Computed values

At the DFT-r2SCAN level, Ag2PbO2 (space group C2/c) shows a net magnetic moment μ of 0.0 μ_B/atom. At the DFT-r2SCAN level, rhombohedral Sc2PbS (space group No. 160) shows a net magnetic moment μ of 0.0 μ_B/atom.